Simulation summary

According to PBEsol+U+SOC, EuPtSn2Si [I4mm] has a density of electronic states g(E) within roughly 0.2 eV on either side of the Fermi level of 0.268 states/eV per atom, a largest atomic spin magnetic moment of 6.700 μ_B and a magnitude of the largest atomic orbital magnetic moment of 0.029 μ_B.
According to MACE-MPA-0 (machine-learned potential), ScAuGe [P6_3mc] (-0.5% strain applied along the [11-20] axis) has an elastic strain energy of 0.141 meV atom⁻¹ and a uniaxial stress (tension positive) of -0.476 GPa.
According to LDA (VWN)+SOC, Ta2RuCu [Cmmm] has a density of electronic states g(E) within roughly 0.2 eV on either side of the Fermi level of 0.745 states/eV per atom and an average electron speed at the Fermi level of 4.632 10⁵ m/s.
According to r2SCAN+D3(BJ), ordered WS1.5Te0.5 [Pm] has a mean atomic volume of 20.1 A^3/atom.
At the r2SCAN+rVV10 level, MoSnS2Se2 [Pm] shows a ρ of 5.300 g/cm³, a mean nearest-neighbour distance of 2.471 Å, a cell length a of 5.811 Å, a lattice constant b of 3.535 Å, a c-axis length of 6.665 Å and a lattice parameter β (conventional cell) of 92.08 degrees.
At the PET-OMat-S (machine-learned potential) level, CsRb2TlCl6 [R3] shows a heat of formation of -1.65 eV per atom.
At the B3LYP level, Cs2Al2As2S [C2/m] shows a calculated bandgap energy of 2.64 eV.
According to HSE06, Sr6Cu2AuBi3 [Immm] (remark: doubtful) has an electron effective mass of 0.19 m_0.